First-principles data

- gas-phase dissociative attachment (e + CoF(CO) → CO + CoF⁻): ωB97M-V//ωB97X-D3(BJ) (remark: not checked against measurements) thermochemical reaction threshold ΔE(0 K) 0.24 eV
- the gas-phase dissociative electron attachment e⁻ + SnCpCl3 → SnCpCl2⁻ (rearranged) + Cl: PBE0-D3(BJ)//ωB97X-D3(BJ) (remark: not checked against measurements) thermochemical reaction threshold ΔE(0 K) -0.09 eV
- gas-phase dissociative ionization e⁻ + (SiMe2O)3 → C6H17O3Si3⁺ (SMILES [CH2][Si]1(C)O[Si](C)(C)O[Si](C)(C)O1) (rearranged) + H + 2 e⁻, parent molecule: hexamethylcyclotrisiloxane: ωB97M-V//ωB97X-D3(BJ) (remark: not checked against measurements) thermochemical reaction threshold ΔE(0 K) 10.38 eV
- gas-phase ion-pair formation e⁻ + AsH2(NMe2) → AsH(NMe2)⁺ + H⁻ + e⁻: r2SCAN-D4//ωB97X-D3(BJ) (remark: not checked against measurements) thermochemical reaction threshold ΔE(0 K) 8.89 eV
- gas-phase dissociative ionization e⁻ + Ti(CH2SiMe3)Cl3 → TiCl3 + CH2SiMe3⁺ (rearranged) + 2 e⁻: ωB97M-V//ωB97X-D3(BJ) (remark: not checked against measurements) thermochemical reaction threshold ΔE(0 K) 8.61 eV
- electron attachment to an isolated TeO$_2$(OH) molecule with dissociation into neutral TeO$_2$ and the OH⁻ anion: PBE0-D3(BJ)//ωB97X-D3(BJ) (remark: not checked against measurements) thermochemical reaction threshold ΔE(0 K) 0.09 eV
- dissociative electron attachment to gas-phase CH3CHFCH3 forming CH3⁻ and CH3CHF, parent molecule: 2-fluoropropane: r2SCAN-D4//ωB97X-D3(BJ) (remark: not checked against measurements) thermochemical reaction threshold ΔE(0 K) 3.63 eV
- gas-phase ion-pair formation e⁻ + YCl2(SMe) → YCl(SMe)⁺ + Cl⁻ + e⁻: B2GP-PLYP-D3(BJ)//ωB97X-D3(BJ) (remark: not checked against measurements) thermochemical reaction threshold ΔE(0 K) 7.92 eV